formula & case & functional & remark & result \\
\hline
amorphous In-Zn oxide (In:Zn = 1:5) & 60 Zn atoms, defect-free, quenched sample 5 & LAK on r2SCAN geometries & such values missed their lab check; a learned potential made the glass & mean size of the quadrupole coupling C_Q of ⁶⁷Zn (over all) 19.3 MHz; mean size of the quadrupole coupling C_Q of ⁶⁷Zn (over the 52 bonded to 4 O) 20.1 MHz; mean size of the quadrupole coupling C_Q of ⁶⁷Zn (over the 8 bonded to 5 O) 13.7 MHz \\
amorphous In-Ga-O with In:Ga = 2:1 & O atom (of a hydroxyl; neighbours In at 2.15 Å (which has 5 O), In at 2.30 Å (7 O), In at 2.56 Å (7 O); H at 0.967 Å; 0.97 Å from the defect) at interstitial H (charge -1; as a hydroxyl; nearest metals In at 2.6 Å, In at 2.6 Å, Ga at 2.8 Å, Ga at 2.9 Å and In at 2.9 Å) & LAK on r2SCAN geometries & such values missed their lab check; a learned potential made the glass; it may ionize in a larger cell; metals trap two of the electrons, and in HSE06 such forms are almost never as stable as charge +1; includes a lasting rearrangement of the glass & quadrupole coupling C_Q of ¹⁷O -6.80 MHz; field-gradient asymmetry η 0.48 \\